First-principles data

Q: What does PET-OMat-S (machine-learned potential) give for ordered Sn0.5Si0.5O2 (C2) (-2% uniaxial strain along [100])?
A: The strain energy is 0.819 meV atom⁻¹ and the longitudinal stress in uniaxial tension (+) or compression (−) is -0.700 GPa.

Task: estimate the PET-OMat-S (machine-learned potential) result for ordered Hf0.4Ti0.6N (R-3m) (+0.8% uniaxial strain along [0001]).
Answer: strain energy 0.692 meV atom⁻¹ and longitudinal stress in uniaxial tension (+) or compression (−) 2.638 GPa

Task: estimate the PET-MAD-S 1.6 (machine-learned potential) result for Au2P3 (C2/m) (+1.6% uniaxial strain along [010], other dimensions held).
Answer: strain energy 2.390 meV atom⁻¹ and longitudinal stress in uniaxial tension (+) or compression (−) 2.461 GPa

Q: What does PW91 give for ordered Sn0.25Si0.75 (P3m1) (+1.6% biaxial strain in the (0001) plane)?
A: The strain energy is 6.021 meV atom⁻¹ and the ⟨σ∥⟩ (tension positive) is 2.371 GPa.

Q: What does LDA give for lead dibromide (Cmce) (-0.5% biaxial strain in the (001) plane)?
A: The strain energy is 0.172 meV atom⁻¹ and the ⟨σ∥⟩ (tension positive) is -0.170 GPa.

Task: estimate the PET-OMat-S (machine-learned potential) result for B2 TaMo (+3.6% shear strain between [001] and [110]).
Answer: strain energy 2.921 meV atom⁻¹ and shear stress 1.613 GPa

Q: What does PBEsol give for CaF2 (Fm-3m) (+3% uniaxial strain along [001])?
A: The strain energy is 4.715 meV atom⁻¹ and the longitudinal stress in uniaxial tension (+) or compression (−) is 4.208 GPa.

Q: What does PET-OMat-S+D3(BJ) (machine-learned potential) give for Ga3PAs2 (Cc) (+1.5% biaxial strain in the (010) plane)?
A: The strain energy is 4.694 meV atom⁻¹ and the ⟨σ∥⟩ (tension positive) is 2.217 GPa.

Task: estimate the LDA result for sodium bismuth disulfide (R-3m) (+2.25% biaxial strain in the (0001) plane).
Answer: strain energy 6.953 meV atom⁻¹ and ⟨σ∥⟩ (tension positive) 2.097 GPa

Q: What does GFN1-xTB (tight binding) give for titanium(IV) oxide (P3221) (-1.2% biaxial strain in the (11-20) plane)?
A: The strain energy is 1.212 meV atom⁻¹ and the ⟨σ∥⟩ (tension positive) is -0.797 GPa.

Q: What does SevenNet-0+D3(BJ) (machine-learned potential) give for YAl2N3 (Cmc21) (+1% uniaxial strain along [010])?
A: The strain energy is 0.588 meV atom⁻¹ and the longitudinal stress in uniaxial tension (+) or compression (−) is 1.534 GPa.

Task: estimate the SevenNet-0 (machine-learned potential) result for NbWV2O8 (Cmm2) (-1.2% biaxial strain in the (100) plane) (remark: doubtful: it relaxed to a cell whose proportions differ from the given one's by over 8%).
Answer: strain energy 4.526 meV atom⁻¹ and ⟨σ∥⟩ (tension positive) -5.333 GPa

Task: estimate the r2SCAN+rVV10 result for InGaSe2 (R3m) (+4.5% uniaxial strain along [1-100]).
Answer: strain energy 11.83 meV atom⁻¹ and longitudinal stress in uniaxial tension (+) or compression (−) 3.089 GPa

Task: estimate the bond-order (force field) result for cadmium(II) telluride (+2.4% biaxial strain in the (001) plane).
Answer: strain energy 5.682 meV atom⁻¹ and ⟨σ∥⟩ (tension positive) 1.097 GPa

Task: estimate the revPBE result for GaAl6P7 (R3m) (+3% uniaxial strain along [1-100]).
Answer: strain energy 7.411 meV atom⁻¹ and longitudinal stress in uniaxial tension (+) or compression (−) 3.712 GPa

Q: What does PET-MAD-S 1.6+D3(BJ) (machine-learned potential) give for CdZn3S4 (P3m1) (-0.75% biaxial strain in the (10-10) plane)?
A: The strain energy is 0.845 meV atom⁻¹ and the ⟨σ∥⟩ (tension positive) is -0.894 GPa.

Q: What does rev-vdW-DF2 give for ScGe2SbTe5 (P3m1) (+2% biaxial strain in the (0001) plane)?
A: The strain energy is 5.819 meV atom⁻¹ and the ⟨σ∥⟩ (tension positive) is 1.520 GPa.

Task: estimate the MACE-MPA-0 (machine-learned potential) result for 4H-GeC (P63mc) (+2% biaxial strain in the (0001) plane, other dimensions held).
Answer: strain energy 14.14 meV atom⁻¹ and ⟨σ∥⟩ (tension positive) 8.862 GPa

Q: What does PET-OMat-S (machine-learned potential) give for TiMo (Cmmm) (+1% biaxial strain in the (001) plane)?
A: The strain energy is 2.024 meV atom⁻¹ and the ⟨σ∥⟩ (tension positive) is 2.048 GPa.

Task: estimate the PET-OMat-S (machine-learned potential) result for Zr4PtZn (C2/m) (+3% uniaxial strain along [100], other dimensions held).
Answer: strain energy 7.446 meV atom⁻¹ and longitudinal stress in uniaxial tension (+) or compression (−) 3.801 GPa

Task: estimate the PBEsol result for a sheet of HfSn3Se6S2 (+0.75% biaxial strain in its plane).
Answer: strain energy 0.877 meV atom⁻¹ and average in-plane stress σ2D (+ tensile, − compressive) 0.555 N/m

Task: estimate the PET-OMat-S (machine-learned potential) result for ordered Sn0.5Ge0.5Si2N4 (Pm) (-1% biaxial strain in the (001) plane).
Answer: strain energy 2.351 meV atom⁻¹ and ⟨σ∥⟩ (tension positive) -3.211 GPa

Task: estimate the MACE-MPA-0 (machine-learned potential) result for Ge3Sb2Se3Te3 (C2/m) (+2.4% biaxial strain in the (001) plane, other dimensions held).
Answer: strain energy 10.14 meV atom⁻¹ and ⟨σ∥⟩ (tension positive) 2.280 GPa

Task: estimate the rigid-ion Morse (force field) result for monoclinic zirconium oxide (+1.5% biaxial strain in the (001) plane).
Answer: strain energy 8.764 meV atom⁻¹ and ⟨σ∥⟩ (tension positive) 7.848 GPa